First-principles data

Compound  Space group  Functional  Bader partial charge averaged over Sr sites [e]  Bader partial charge averaged over Rh sites [e]  Bader partial charge averaged over Zn sites [e]  Bader partial charge averaged over B sites [e]
Zn2Rh2SrB  P4/mmm  r²SCAN  1.37  -0.56  -0.04  -0.17